| compound | symmetry | theory | remark | result |
|---|---|---|---|---|
| Y₂ZnIn₂ | #12 | r2SCAN | - | bulk modulus B 68 GPa |
| PbInCrF₆ | #163 | r2SCAN+U | - | net magnetization 0.33 μB/atom |
| NbFeB₃ | #63 | r2SCAN | - | average Nb Bader charge 1.46 e; average Fe Bader charge 0.49 e; average B Bader charge -0.65 e |
| ScHf5 | P-62m | r2SCAN | - | DOS at EF 0.60 per eV per atom |
| CeSbOS₂ | #11 | r2SCAN+rVV10 | - | DOS at EF 0.66 per eV per atom |
| TbRh₃C | #221 | r2SCAN | metallic, and in good metals electrons carry most of the heat | bulk modulus divided by modulus of rigidity 2.63; longitudinal elastic wave velocity (vl) 5.39 km s⁻¹; transverse acoustic velocity 2.71 km s⁻¹; Debye-averaged speed of sound 3.04 km s⁻¹; TD 372 K; amorphous limit of the lattice thermal conductivity 1.0 W/(m·K) |
| RbCaGaTe₃ | #63 | r2SCAN+rVV10 | - | V/N 35.3 Å³/atom |
| CuSeO₄·5H₂O | #2 | r2SCAN+rVV10 | - | elastic constant C44 12.2 GPa; elastic constant C55 18.1 GPa; elastic constant C66 20.0 GPa; elastic constant C14 -0.2 GPa; elastic constant C15 -1.6 GPa; elastic constant C16 3.0 GPa |
| Sc₂Ni₃Cu₄ | #69 | r2SCAN | elastically unstable | density 7.33 g/cm^3 |
| Er₂Rh₃Si | #166 | r2SCAN | - | plasma frequency 4.55 eV; vF,rms 5.23 ×10⁵ m/s; interconnect figure of merit ρλ 13.3 ×10⁻¹⁶ Ω m²; plasma frequency along the direction where it is lowest 3.53 eV; largest principal plasma frequency 6.10 eV; resistivity × MFP along the best axis 7.73 ×10⁻¹⁶ Ω m² |
| VW₃Mo₄ | #47 | r2SCAN | - | EFG Vzz (V) -0.15 ×10²¹ V/m²; quadrupole asymmetry parameter for vanadium 0.35; size of the V NMR quadrupolar coupling CQ 0.187 MHz; frequency of the uppermost V NQR line 0.040 MHz |
| BaRh2Al9 | P6/mmm | r2SCAN | - | unscreened Drude plasma frequency ħω_p 3.41 eV; unscreened plasma energy (minimum over polarisation directions) 2.91 eV; position of the lowest plasmon resonance 13.67 eV; absorptance averaged over the solar spectrum in the opaque limit 45 %; luminous transmittance T_lum for a 10 nm thin film 12 %; width of the hyperbolic region 0.12 eV |
| Ca₄InSb | #123 | r2SCAN | - | distance between the nearest calcium and indium atoms 3.23 Å; distance between the nearest calcium and antimony atoms 3.31 Å |
| Li₂MnSnCl₆ | #146 | r2SCAN with spin–orbit coupling | - | magnetocrystalline anisotropy energy per unit volume 0.0036 MJ/m³; magnetocrystalline anisotropy (MCA) 0.0051 meV per magnetic atom |
| LaCu₂Ga₅ | #71 | r2SCAN | metallic, and in good metals electrons carry most of the heat | bulk modulus divided by modulus of rigidity 1.80; longitudinal elastic wave velocity (vl) 4.59 km s⁻¹; transverse acoustic velocity 2.59 km s⁻¹; Debye-averaged speed of sound 2.88 km s⁻¹; TD 331 K; amorphous limit of the lattice thermal conductivity 0.81 W/(m·K) |
| BaFe₂O₄ | #182 | r2SCAN | - | average spin moment ms per Fe site including the moments it induces 4.54 Bohr magnetons |
| Sc₇Mg₂Co₂ | #44 | r2SCAN | - | DOS at EF 0.80 per eV per atom |
| Tl₂Ra₃O₆ | #139 | r2SCAN | - | ΔEf -1.85 eV/atom |
| Sc₆IrAg₅ | #71 | r2SCAN | - | scandium 3d occupation number per atom 1.9; centroid of the occupied Sc 3d PDOS (EF = 0) -1.96 eV; iridium 5d occupation number per atom 8.1; centroid of the occupied Ir 5d PDOS (EF = 0) -2.91 eV; silver 4d occupation number per atom 9.7; centroid of the occupied Ag 4d PDOS (EF = 0) -5.37 eV |
| Sr2PtAu3Sn4 | P-4m2 | r2SCAN | - | plasma frequency 5.06 eV; vF,rms 7.44 ×10⁵ m/s; interconnect figure of merit ρλ 15.1 ×10⁻¹⁶ Ω m²; plasma frequency along the direction where it is lowest 3.65 eV; largest principal plasma frequency 5.63 eV; resistivity × MFP along the best axis 12.1 ×10⁻¹⁶ Ω m² |
| YSc₃Pt₄ | #123 | r2SCAN | - | average Y Bader charge 1.75 e; average Sc Bader charge 1.68 e; average Pt Bader charge -1.70 e |
| Th₄Pt₃Au | #44 | r2SCAN | - | thorium 6d occupation number per atom 2.8; centroid of the occupied Th 6d PDOS (EF = 0) -2.83 eV; thorium 5f occupation number per atom 0.5; centroid of the occupied Th 5f PDOS (EF = 0) -2.47 eV; platinum 5d occupation number per atom 8.7; centroid of the occupied Pt 5d PDOS (EF = 0) -4.06 eV |
| YNb₃S₆ | #193 | r2SCAN | - | mean Bader basin volume V_Bader of Y 15.0 Å^3; mean Bader basin volume V_Bader of Nb 13.4 Å^3; mean Bader basin volume V_Bader of S 24.5 Å^3 |
| NaBa2AmO6 | Fm-3m | r2SCAN | - | ΔEf -2.47 eV/atom |